HfPtSi₂ in Pmn2₁, neutral V_Pt defect, 32-atom cell, μ_i = μ_i(pure element) by GGA-PBEsol -> formation energy 2.18 eV
LaPd2Ge2 in I4/mmm, (100) surface, 6.5 Å film by r²SCAN -> electron work function 3.93 eV